{"compound": "orthorhombic Ca2MnSe3", "space_group": "Cmcm", "system": "spins alternating (001) planes", "method": "HSE06", "net spin moment [μB per atom]": 0.0}
{"compound": "Ni5Cu", "space_group": "P-6m2", "system": "-1.5% biaxial strain in the (0001) plane", "method": "PBEsol", "net spin moment [μB per atom]": 0.4}
{"compound": "Sc3CoPt2", "space_group": "P4/mmm", "system": "-0.75% biaxial strain in the (001) plane", "method": "PBEsol", "remark": "doubtful", "net spin moment [μB per atom]": 0.1}
{"compound": "cubic double perovskite Sr2CrNbO6", "system": "spins alternating (111) planes", "method": "PBEsol", "net spin moment [μB per atom]": 0.0}
{"compound": "tetragonal BaVS2H", "space_group": "P4/mmm", "method": "PBEsol", "net spin moment [μB per atom]": 0.0}
{"compound": "tetragonal distrontium iridium tetroxide (Sr2IrO4)", "space_group": "P4/mmm", "system": "-3% biaxial strain in the (100) plane, other dimensions held", "experiment": "unstrained Sr2IrO4 (I41/acd): saturation moment per atom = 0.0071 μB (polycrystal, 5 K, weak ferromagnet, moment at 70 kOe, vibrating sample magnetometer)", "method": "HSE06", "net spin moment [μB per atom]": 0.0}
{"compound": "cubic PuCo2", "space_group": "Fd-3m", "method": "PBEsol+SOC", "remark": "doubtful: the run may have ended in a false, metastable or unconverged electronic or spin state", "net spin moment [μB per atom]": 0.0}
{"compound": "monoclinic V2Co3Ni", "space_group": "C2", "method": "TM", "net spin moment [μB per atom]": 0.4}